| Compound | Space group | Case | Theory | Remark | Result |
|---|---|---|---|---|---|
| single interstitial Co atom in a-TiO₂ | - | charge +2, Fermi level at mid-gap, mean over cells' lowest sites | r2SCAN+rVV10 on r2SCAN geometries | not checked against measurements; a learned potential made the glass | solution energy (against bulk Co) -1.97 eV; solution energy (against a free Co atom) -6.86 eV |
| subsurface interstitial O in stepped Ir(211) | - | the most weakly bound atom of an adsorbed layer of 9.6 O atoms/nm² (7 per cell), with the others left on the surface, most stable site 2.15 to 4.3 Å deep | rev-vdW-DF2 | this method missed its lab check on pure metals | energy relative to O on the surface 2.97 eV |
| gaseous RhCp(CO)(OH2) | - | name: aqua(carbonyl)(cyclopentadienyl)rhodium | B2GP-PLYP-D3(BJ)//ωB97X-D3(BJ) | not checked against measurements | vertical ionization energy 6.64 eV; adiabatic ionization energy 6.39 eV; vertical electron affinity 0.09 eV; adiabatic electron affinity (the anion is in loosely held pieces) 1.30 eV |
| fluorinated α-Al2O3(0001), with 15.3 F per nm² | - | reaction Al* + 3 F* + 3 SiI4(g) → Al vacancy + AlI3(g) + 3 SiFI3(g) at a top Al atom (originally bonded to 3 O and 3 F), 1.37 nm² cell | rev-vdW-DF2//r2SCAN+rVV10 | r2SCAN+rVV10 missed its lab check on which materials etch | overall reaction energy per atom removed 3.51 eV |
| a-InGaZnO (In:Ga:Zn = 5:1:6) | - | In atom (bonded to 5 O; 3.79 Å from the defect) at an O vacancy (charge 0; the missing O was bonded to 2 In and 2 Zn; nearest metals In at 1.4 Å, Zn at 2.2 Å, Zn at 2.6 Å, Zn at 2.6 Å and In at 2.7 Å) | r²SCAN | such values missed their lab check, which had only other elements; a learned potential made the glass | quadrupole coupling C_Q of ¹¹⁵In 199 MHz; field-gradient asymmetry η 0.36 |
| In-Ga-O in the amorphous phase (In:Ga at. ratio 1:1) | - | O atom (bonded to 1 In and 2 Ga; 3.41 Å from the defect) at an O vacancy (charge +2; the missing O was bonded to 1 In and 2 Ga; nearest metals Ga at 2.3 Å, Ga at 2.3 Å, Ga at 2.6 Å, Ga at 2.8 Å and In at 3.1 Å) | r²SCAN | not checked against measurements; a learned potential made the glass; without the cell's charged background, about 0.2 eV higher per unit of positive charge; with the core hole its sign may differ | initial-state O 1s binding-energy shift (relative to its element's mean in the defect-free film) 0.12 eV; initial-state O 1s binding-energy shift (relative to the same atom without the defect) -0.14 eV |
| hexagonal Hf₅CuSb₃ | P6₃/mcm | r2SCAN structure | LAK + Boltzmann transport with a constant mean free path | the same calculation in r2SCAN missed its lab check; so anisotropic that a polycrystal's value can lie far from the mean | ordinary weak-field Hall coefficient at 295 K (negative if electron-like) (field along a) 3.65 ×10⁻¹⁰ m³/C; ordinary weak-field Hall coefficient at 295 K (negative if electron-like) (field along c) -20.4 ×10⁻¹⁰ m³/C; ordinary weak-field Hall coefficient at 295 K (negative if electron-like) (averaged over directions) -4.36 ×10⁻¹⁰ m³/C |
| polar Pca2₁ phase of Hf₀.₅Zr₀.₅O₂ with 18.8 cat.% Er and compensating vacancies on 4.69% of O sites | - | stress-free, one quasi-random Hf13Zr13Er6O61 cell | r2SCAN+rVV10 | the polar phase is strongly distorted; a more distorted form of the stress-free polar phase is lower | effective coordination number of Er 6.6; mean bond length of Er 2.266 Å; effective coordination number of Hf 6.4; mean bond length of Hf 2.122 Å; effective coordination number of Zr 6.5; mean bond length of Zr 2.142 Å |
| P21/c monoclinic phase of ZrO₂ with Ca dopants on 3.12% of cation sites and Mo co-dopants on 3.12% | - | stress-free, one quasi-random Zr30CaMoO64 cell | r2SCAN+rVV10 | - | mean static permittivity (at fixed strain) 20.6; lowest principal static permittivity (at fixed strain) 16.6; middle principal static permittivity (at fixed strain) 21.7; highest principal static permittivity (at fixed strain) 23.4 |
| two-atom system of uncharged C and Os in free space | - | lowest electronic state found, relative to the separate atoms | scalar-relativistic r2SCAN | not checked against measurements; lacks spin-orbit coupling, which matters here | interaction energy (0.8 Å apart) 122.7 eV; interaction energy (0.9 Å apart) 68.04 eV; interaction energy (1 Å apart) 36.48 eV; interaction energy (1.1 Å apart) 17.61 eV; interaction energy (1.2 Å apart) 6.359 eV; interaction energy (1.3 Å apart) -0.282 eV |
| β-Si₃N₄(0001) (NH₂: 6.0 nm⁻², NH: 6.0 nm⁻²) | - | band of the twist of NH2 bonded to two Si (one mode per cell) at the reacting site after the step N-MoCl4* + NH3 → N-MoCl3(NH2)* + HCl (earlier: MoCl5 binds at N-H and loses Cl as HCl; one surface proton had also moved), 1.5 nm² cell | r2SCAN+rVV10 | such values missed their lab check in r2SCAN+rVV10; the product may have lower forms | harmonic wavenumber 1152 cm-1; harmonic wavenumber with D in place of H 813 cm-1 |
| orthorhombic Si₂CN₄ (silicon carbodiimide nitride) | Aea2 | B substitutional on C | DD-RSH-CAM | a lower state may be missing; this method missed its lab check on levels | zero phonon line (electron capture at charge 0) 4.88 eV; relaxation energy (electron capture at charge 0) 0.76 eV; mean phonon energy (electron capture at charge 0) 111 meV; lower bound on the Huang Rhys factor (electron capture at charge 0) 6.9; classical barrier to nonradiative capture (electron capture at charge 0) 5.58 eV; emission peak if radiative (electron capture at charge 0) 4.12 eV |
| bcc Mo Σ3 (111)[11̄0] symmetric tilt GB with Sn at the boundary | - | substituting for Mo, 2.91 solute atoms per nm² | LAK + Landauer transport | the same calculation in r2SCAN missed its lab check on pure metals' clean boundaries; may not be converged | specific resistance added to the clean boundary's 0.203 fΩ m²; specific resistance 1.01 fΩ m²; mean electron reflection probability 54.0 %; Landauer conductance per area 0.5348 ×10¹⁵ S/m² |
| quartz (silicon(IV) oxide) | P3₂21 | Sn substitutional on Si adjacent to a F substitutional on O, charge 0, spin 1/2, about C1 symmetry, nucleus: O with 1 Si at 1.59 Å and 1 Sn at 1.97 Å, 1.97 Å from the atom with the most spin | HSE06 | - | principal ¹⁷O hyperfine value (smallest in size) -31.9 MHz; principal ¹⁷O hyperfine value (middle in size) -32.4 MHz; principal ¹⁷O hyperfine value (largest in size) -82.6 MHz; core-polarization part of the isotropic ¹⁷O hyperfine coupling 13.0 MHz |
| the reaction SiI* → I* + Si* on Si-terminated ZrSi2(021) (axes c < a < b) | - | - | r2SCAN+rVV10//rev-vdW-DF2 | not checked against measurements | reaction energy (each species adsorbed separately) -0.59 eV |
| reaction CH₃C(O)CHCHC(CC)CC* + O* → CH₂C(O)CHCHC(CC)CC* + OH* on the Ru(101̄1) surface | - | - | optB88-vdW//rev-vdW-DF2 | the same calculation in rev-vdW-DF2 missed its lab check; the barrier may be too low, as DFT didn't follow the whole path; the barrier may be far too high, as the path may not begin at the reactant's lowest pose | activation barrier from the separately adsorbed reactants 1.29 eV |
| antipolar o-ZrO₂ (Pbca) with Te substituted at 6.25% of the cation sites | - | stress-free, one quasi-random Zr30Te2O64 cell | r2SCAN+rVV10 | - | mean Bader charge of Te 2.48 e; mean Bader charge of Zr 2.69 e; mean Bader charge of O -1.34 e |
| Cr substitutional at the Te site of freestanding single-layer 2H-MoTe₂ | - | - | HSE06 | r2SCAN+rVV10 and HSE06 give different structures; such sites, shapes and spins missed their lab check | distance from the Cr atom to its nearest neighbour, Mo (charge -1) 2.75 Å; Bader charge of the Cr atom (charge -1) 0.51 e |
| one W atom on free-standing graphene with a trivacancy | - | - | RPBE on r2SCAN+rVV10 geometries | the same calculation in r2SCAN+rVV10 missed its lab check | binding energy (at its deepest site, against the free atom, positive if bound) 8.58 eV; energy relative to an adatom on the pristine sheet (at its deepest site) -8.53 eV |
| gaseous GeMeF2 | - | name: difluoro(methyl)germanium | r2SCAN-D4//ωB97X-D3(BJ) | not checked against measurements | vertical ionization energy 9.44 eV; adiabatic ionization energy 8.35 eV; vertical electron affinity 1.66 eV; adiabatic electron affinity 2.35 eV; anion vertical detachment energy 2.76 eV |
| dissociation of MoO(HCl)NCl* into MoONCl* and HCl* on Mo/N-terminated β-Mo₂N(001) | - | - | RPBE//rev-vdW-DF2 | this method puts whole depositions too far uphill; a bond is so stretched that an adsorbate may be little more than its pieces | reaction energy (each species adsorbed separately) -0.22 eV |
| anatase TiO₂(101), initially without adsorbates, modified by swapping 7.8 O per square nanometre for 2 Cl apiece | - | 1.16 nm² cell | r2SCAN+rVV10 | a rebuilt layer, which a real surface needn't reach | mean Bader charge before the modification (surface Ti bonded to 1 Cl of the added atoms) 2.34 e; mean Bader charge after the modification (surface Ti bonded to 1 Cl of the added atoms) 2.31 e; mean length of the intact back bonds to O before the modification (surface Ti bonded to 1 Cl of the added atoms) 1.962 Å; mean length of the intact back bonds to O after the modification (surface Ti bonded to 1 Cl of the added atoms) 1.939 Å |
| In-Ga-O in the amorphous phase (In:Ga at. ratio 1:5) | - | O atom (bonded to 3 Ga; 3.16 Å from the defect) at an O vacancy holding one H (charge -1; as H on metal; the missing O was bonded to 3 Ga; nearest metals Ga at 1.6 Å, In at 1.8 Å, Ga at 2.1 Å, Ga at 3.1 Å and Ga at 3.4 Å) | HSE06 on r2SCAN geometries | such values missed their lab check; a learned potential made the glass; metals trap two of the electrons, and in HSE06 such forms are almost never as stable as charge +1 | quadrupole coupling C_Q of ¹⁷O 5.54 MHz |
| a-InGaZnO (In:Ga:Zn = 3:1:2) | - | In atom (bonded to 6 O; 3.28 Å from the defect) at an O vacancy (charge +2; the missing O was bonded to 2 In and 1 Ga; nearest metals In at 2.2 Å, In at 2.5 Å, Ga at 3.0 Å, Ga at 3.1 Å and In at 3.3 Å) | r²SCAN | such values missed their lab check, which had only other elements; a learned potential made the glass; includes a lasting rearrangement of the glass | quadrupole coupling C_Q of ¹¹⁵In 252 MHz; field-gradient asymmetry η 0.72 |